Calculated properties

[r²SCAN] Al3B3Sb4As2 (P3m1): volume per atom = 22 Å3/atom